Calculated properties

Within vdW-DF2, C₂₆H₁₀N₄Se₄ in P1̄, no. 2 (keeping the C₂₆H₁₀N₄S₄ lattice) is found to have a calculated smallest direct gap of 0.268 eV.